Computed values

Calculations on intermetallic Mg5Zn6 in Cmmm with DFT (r2SCAN) yield a Zn 3d orbital occupancy per atom of 10 and a barycentre of the filled part of the Zn 3d band referenced to the Fermi energy of -7.72 eV.

With DFT (r2SCAN), we obtain for Ca4Ag3Al in Pmm2 an Ag 4d orbital occupancy per atom of 9.9, a barycentre of the filled part of the Ag 4d band referenced to the Fermi energy of -5.14 eV, an Al 3p orbital occupancy per atom of 3.1 and a barycentre of the filled part of the Al 3p band referenced to the Fermi energy of -1.50 eV.